Calculated properties

At the B2GP-PLYP-D3(BJ)//ωB97X-D3(BJ) level, gaseous GeHBr3 (name: tribromogermane) (remark: not checked against measurements) shows an adiabatic ionization energy (AIE) of 10.17 eV, a vertical first electron affinity of 0.46 eV, an adiabatic electron affinity (EA_a) of 1.66 eV and a vertical detachment energy of the anion of 3.10 eV.

At the B2GP-PLYP-D3(BJ)//ωB97X-D3(BJ) level, gaseous AlI2 (name: aluminium diiodide) shows an adiabatic ionization energy (AIE) of 7.12 eV.

According to ωB97M-V//ωB97X-D3(BJ), gaseous CH3OCH (remark: not checked against measurements) has an adiabatic ionization energy (AIE) of 8.25 eV.

According to PBE0-D3(BJ)//ωB97X-D3(BJ), gaseous Co(CO)2(NO) (name: dicarbonyl(nitrosyl)cobalt) (remark: not checked against measurements) has an adiabatic ionization energy (AIE) of 7.57 eV, a vertical first electron affinity of 1.30 eV, an adiabatic electron affinity (EA_a) of 1.77 eV and a vertical detachment energy of the anion of 2.08 eV.

According to r2SCAN-D4//ωB97X-D3(BJ), gaseous SiH2F2 (name: difluorosilane) has an adiabatic ionization energy (AIE) of 11.79 eV.

According to ωB97M-V//ωB97X-D3(BJ), gaseous SiMe(OiPr) (name: isopropoxo(methyl)silicon) (remark: not checked against measurements) has an adiabatic ionization energy (AIE) of 7.75 eV.

At the r2SCAN-D4//ωB97X-D3(BJ) level, gaseous GeBr3I (name: tribromoiodogermane) (remark: not checked against measurements) shows an adiabatic ionization energy (AIE) of 9.54 eV and an adiabatic electron affinity (EA_a) of 2.59 eV.

At the r2SCAN-D4//ωB97X-D3(BJ) level, gaseous GeH2Br2 (name: dibromogermane) (remark: not checked against measurements) shows an adiabatic ionization energy (AIE) of 9.93 eV, an adiabatic electron affinity (EA_a) of 1.40 eV and a vertical detachment energy of the anion of 2.98 eV.